compound	space group	functional	result
HfNiIrIn	F-43m	r2SCAN	avg. Bader charge (Hf) 1.70 e; avg. Bader charge (Ni) -0.40 e; avg. Bader charge (Ir) -1.77 e; avg. Bader charge (In) 0.46 e
SrLaAsS	R3m	r2SCAN+rVV10	avg. Bader charge (Sr) 1.47 e; avg. Bader charge (La) 1.76 e; avg. Bader charge (As) -1.77 e; avg. Bader charge (S) -1.46 e
Sc3Pd2	P4/mmm	r2SCAN	avg. Bader charge (Sc) 1.21 e; avg. Bader charge (Pd) -1.72 e
Tl3RbF6	P21/c, No. 14	r2SCAN	avg. Bader charge (Rb) 0.91 e; avg. Bader charge (Tl) 1.22 e; avg. Bader charge (F) -0.76 e
Ir3NiCa2As4	P-4m2, No. 115	r2SCAN	avg. Bader charge (Ca) 1.43 e; avg. Bader charge (Ni) 0.07 e; avg. Bader charge (Ir) -0.79 e; avg. Bader charge (As) -0.14 e
CdOsNa2H6	P-3m1, No. 164	r2SCAN	avg. Bader charge (Na) 0.86 e; avg. Bader charge (Os) 0.08 e; avg. Bader charge (Cd) 0.64 e; avg. Bader charge (H) -0.41 e
GaFeMg14	Amm2, No. 38	r2SCAN	avg. Bader charge (Fe) -3.44 e; avg. Bader charge (Ga) -2.75 e
LaNaTeS	R-3m, No. 166	r2SCAN+rVV10	avg. Bader charge (Na) 0.82 e; avg. Bader charge (La) 1.89 e; avg. Bader charge (Te) -1.43 e; avg. Bader charge (S) -1.27 e
La4As3S	Cmmm	r2SCAN+rVV10	avg. Bader charge (La) 1.66 e; avg. Bader charge (As) -1.72 e; avg. Bader charge (S) -1.46 e
Pb6O10B3F	Pbcm, No. 57	r2SCAN	avg. Bader charge (Pb) 1.38 e; avg. Bader charge (B) 2.40 e; avg. Bader charge (O) -1.47 e; avg. Bader charge (F) -0.81 e
Ca2CoHfO6	P21/c	r2SCAN+U	avg. Bader charge (Ca) 1.60 e; avg. Bader charge (Co) 1.74 e; avg. Bader charge (Hf) 2.63 e; avg. Bader charge (O) -1.26 e
AgThPO	P4/nmm, No. 129	r2SCAN	avg. Bader charge (Th) 2.47 e; avg. Bader charge (Ag) 0.09 e; avg. Bader charge (P) -1.19 e; avg. Bader charge (O) -1.37 e
AlInLa	Immm, No. 71	r2SCAN	avg. Bader charge (La) 1.42 e; avg. Bader charge (In) -1.43 e; avg. Bader charge (Al) 0.01 e
CeTeCl	Pnma	r2SCAN+rVV10	avg. Bader charge (Ce) 1.84 e; avg. Bader charge (Te) -1.06 e; avg. Bader charge (Cl) -0.78 e
CrTiP2O8	P1, No. 1	r2SCAN+U	avg. Bader charge (Cr) 1.73 e; avg. Bader charge (Ti) 2.38 e; avg. Bader charge (P) 3.91 e; avg. Bader charge (O) -1.49 e
GaY5S9	P-1, No. 2	r2SCAN+rVV10	avg. Bader charge (Y) 2.04 e; avg. Bader charge (Ga) 1.36 e; avg. Bader charge (S) -1.28 e
Th2NpN5	C2/c	r2SCAN	avg. Bader charge (Th) 2.48 e; avg. Bader charge (Np) 2.44 e; avg. Bader charge (N) -1.48 e
Li3TeSe3Cl	R3m, No. 160	r2SCAN+rVV10	avg. Bader charge (Li) 0.89 e; avg. Bader charge (Te) 0.81 e; avg. Bader charge (Se) -0.86 e; avg. Bader charge (Cl) -0.89 e
SnZn2Rh4Co	P4/mmm, No. 123	r2SCAN	avg. Bader charge (Co) 0.50 e; avg. Bader charge (Rh) -0.57 e; avg. Bader charge (Zn) 0.47 e; avg. Bader charge (Sn) 0.81 e
MnNa2GeF6	R3, No. 146	r2SCAN+U	avg. Bader charge (Na) 0.90 e; avg. Bader charge (Mn) 1.64 e; avg. Bader charge (Ge) 1.55 e; avg. Bader charge (F) -0.83 e
C10H12BrNO2	P21	r2SCAN+rVV10	avg. Bader charge (C) 0.27 e; avg. Bader charge (H) 0.10 e; avg. Bader charge (O) -1.22 e; avg. Bader charge (N) -1.32 e; avg. Bader charge (Br) -0.08 e
C14H11BrN2O4	P-1, No. 2	r2SCAN+rVV10	avg. Bader charge (C) 0.22 e; avg. Bader charge (H) 0.13 e; avg. Bader charge (O) -0.85 e; avg. Bader charge (N) -0.50 e; avg. Bader charge (Br) -0.04 e
PrAsS	Pnma	r2SCAN	avg. Bader charge (Pr) 1.86 e; avg. Bader charge (As) -0.54 e; avg. Bader charge (S) -1.32 e
InNiAgF6	P-31c, No. 163	r2SCAN+U	avg. Bader charge (Ag) 0.84 e; avg. Bader charge (Ni) 1.49 e; avg. Bader charge (In) 2.18 e; avg. Bader charge (F) -0.75 e